[DFT-PBEsol] TaNb3S8, sheet: DOS within ~0.4 eV of E_F = 0.645 states/eV per atom, highest zone-center phonon frequency of the computed cell = 384.3 cm⁻¹